r2SCAN+rVV10 run on polar orthorhombic (Pca21) HfO2 with Y on 6.25% of the cation sites, Gd on 6.25% of the cation sites and compensating vacancies on 3.12% of the O sites, stress-free, one quasi-random Hf28Y2Gd2O62 cell, uniform polarization reversal with oxygen crossing the cation planes, through Pbcm (remark: this method missed its lab check; real films switch at far lower fields) finished: forward intrinsic coercive field (maximum-slope estimate from the switching path) = 22.2 MV/cm, intrinsic coercive field from the maximum slope of the switching path, backward = 30.1 MV/cm
DFT (LDA) run on HfO2 (polar orthorhombic, No. 29) doped with Ca and Nb on 3.12% and 6.25% of the cation sites respectively, fully relaxed, one Hf29Nb2CaO64 SQS, uniform shift-across (SA) switching path through Pbcm, O passing through the cation planes (remark: the same calculation in r2SCAN+rVV10 missed its lab check; real films switch at far lower fields) finished: forward intrinsic coercive field (maximum-slope estimate from the switching path) = 18.9 MV/cm, intrinsic coercive field from the maximum slope of the switching path, backward = 19.5 MV/cm
DFT (r2SCAN) run on P-doped wurtzite AlN (8.33% anion substitution), σ = 0, Al48P4N44 cell, uniform +P → layered hexagonal → −P switching (remark: the same calculation in r2SCAN+rVV10 missed its lab check; real films switch at far lower fields) finished: forward intrinsic coercive field (maximum-slope estimate from the switching path) = 41.8 MV/cm, intrinsic coercive field from the maximum slope of the switching path, backward = 41.8 MV/cm
r2SCAN+rVV10 run on wz-AlN:In,La with 8.33% In and 8.33% La as percentages of all cation sites, 0 GPa, one Al40In4La4N48 quasirandom supercell, spatially uniform +P to −P switching through P6_3/mmc (remark: this method missed its lab check; real films switch at far lower fields) finished: forward intrinsic coercive field (maximum-slope estimate from the switching path) = 33.9 MV/cm, intrinsic coercive field from the maximum slope of the switching path, backward = 33.3 MV/cm